DFT results

r²SCAN run on Ca4OS3 (space group Pmn21), +2.4% shear strain between [100] and [010] (remark: without LO-TO splitting) finished: highest zone-center phonon = 380 cm-1
HSE06 run on Al2As2In4NSb3 (space group #6) finished: calculated band gap = 0.00 eV
optB88-vdW run on AlMnRh2 (space group #123) finished: density of states within about 0.2 eV of the Fermi level = 0.477 states/eV per atom, mean Fermi velocity = 3.023 10⁵ m/s, spin polarisation near the Fermi level = 71.57 %, largest spin moment on one atom = 3.399 μB
PET-OMAD-S (machine-learned potential) run on C4Si2TaW (space group #156) finished: lowest optical phonon at the zone centre (negative if imaginary) = 80.32 cm⁻¹
AM05 run on Ag2SeTe2 (space group #12) finished: calculated band gap = 0.00 eV
r2SCAN+D3(BJ) run on BiIn2SbTe6 (space group Pm), -3% biaxial strain in the (001) plane finished: energy relative to the unstrained cell = 14.81 meV/atom, mean in-plane stress, positive in tension = -2.510 GPa
r²SCAN run on defect chalcopyrite Al2CdSe4 (space group #82) finished: formation energy = -0.98 eV/atom
r²SCAN run on AcAs4K2LaLi4 (space group #12), under biaxial strain of -0.5% in the (001) plane finished: energy relative to the unstrained cell = 0.288 meV/atom, mean in-plane stress, positive in tension = -0.365 GPa
HSE06 run on BiGaOSc2 (space group #123) finished: calculated band gap = 0.00 eV
PBEsol run on Mg3PdGa2Al3 (space group P-62m) finished: resistivity at 300 K = 10.8 μΩ cm
HSEsol run on Au2GeSSe2 (space group Imm2) finished: density of states within about 0.2 eV of the Fermi level = 0.137 states/eV per atom
DSH+SOC run on In2RbSe4Tl (space group #187), under biaxial strain of +1% in the (10-10) plane finished: calculated band gap = 1.35 eV
TASK run on Zr3S2Se4 (space group P3m1) finished: hole mass (harmonic mean over directions) = 0.333 m_e
PBEsol run on Cu3IrTi4 (space group #99) finished: bulk modulus = 161 GPa
PBEsol run on BaPb3S5SeSr2 (space group #8) finished: hole mass (harmonic mean over directions) = 0.352 m_e, shear modulus (Hill average) = 28.85 GPa, Young's modulus (Hill average) = 73.31 GPa, highest zone-centre vibration of the computed cell = 229.6 cm⁻¹, energy of mixing from BaSr2Pb3S6 and BaSr2Pb3Se6 in the C2/m structure = 4.255 meV/atom, Poisson's ratio (Hill average) = 0.270
HSE06 run on Ge6Pb2SiSn7 (space group #6) finished: volume = 29.9 Å³/atom